Calculated properties

KLu₂TaO₆ [C2/m]
functional: r²SCAN+D3(BJ)
remark: doubtful: it includes the strain energy of another functional's geometry
formation energy per atom: -3.37 eV atom⁻¹

Sc₆Sn₂N [Fm3̄m]
functional: hybrid DFT (HSE06)
formation energy per atom: -0.88 eV atom⁻¹